Computed values

## hexagonal lanthanum sesquioxide, H_i, -1 charge state, D3d symmetry
PBEsol at r2SCAN's lattice results
⟨d(H–O)⟩ (defect H, 6 neighbors, 70-site cell, 1 k-point): 2.551 Å